Calculations on the etch step (*N)2(*NH)SiCl + HCl(g) → (*N)(*NH)SiCl2 + *NH (HCl breaking the Si-N back bond (to *N)) on β-Si3N4(0001) surface with 6.0 NH2 groups and 6.0 NH groups per nm² (1.50 nm² cell) with HSE06-D3(BJ)//r2SCAN+rVV10 with a ωB97M-V cluster correction (remark: not checked against measurements) yield an energy of the product state with respect to the non-interacting reactants of 2.00 eV.
With RPBE, we obtain for arsenic substituting for silicon at the coincidence interface of B20-structure CoSi(001) with titanium (0001) (one solute atom per 1.15 nm², matched at 6:15 surface cells, rotated by 0°, Ti strained by 3.4% and -0.5%) (remark: the same calculation in r2SCAN missed its lab check; an idealized interface, with no sites tried inside the Ti; the partner has distorted; a lower structure may exist; a lower, rearranged form isn't counted; the interface was relaxed in a higher electronic state; the conductor would break within itself first) a Rice-Wang change in work of separation per solute atom, solute on the CoSi fracture surface (negative if embrittling) of -0.68 eV.
With LAK ΔSCF on r2SCAN geometries, we obtain for a Zn atom (neighbours O at 1.92, 1.94, 1.96 and 2.05 Å; nearest metal Ga at 2.73 Å) in a-GaZnO (Ga:Zn = 1:5) (defect-free, quenched sample 6) (remark: not checked against measurements; a learned potential made the glass) a Zn 2p XPS binding energy shift vs. the mean over Zn atoms in the defect-free film of 0.15 eV.
Calculations on B_{Be} in wurtzite BeO (P63mc) (net spin 0 μB at charge -3 and 1 μB at charge -4, in a metastable form at charge -4) with DD-r2SCAN (remark: the same atoms are lower as another defect; an unsure charge correction; such values missed their lab check) yield a vertical electron photoionization energy of the defect in charge state -4 of 3.64 eV and a vertical emission energy for radiative capture of a hole by the defect in charge state -4 of 8.07 eV.